DFT results

gaseous CH3CF2, name: 1,1-difluoroethyl radical by ωB97M-V//ωB97X-D3(BJ) (remark: not checked against measurements) => vertical ionization potential 9.06 eV, VDE (anion) 1.71 eV